Calculated properties

Crystal & Space group & System & Theory & Density of states within about 0.4 eV of the Fermi energy [states/eV per atom] \\
\hline
MoSi2-type Au$_2$Al & - & Cd replacing Al, substituted fraction x = 1/16 & AM05 & 0.255 \\
Pd5SnGe & P4/mmm & neutral Pd vacancy (11-fold site), 28-atom cell & BEEF-vdW & 0.255 \\